Computed values

tetragonal ZrTi<sub>2</sub>Pd<sub>5</sub> (space group I4/mmm, tetragonal) was studied in DFT-HSE06, where its calculated E<sub>g</sub> equals 0.00 eV.